| Crystal | Space group | Functional | Atomic volume [Å3/atom] |
|---|---|---|---|
| orthorhombic SrTi2N3 | Immm | MACE-MPA-0 (machine-learned potential) | 12.8 |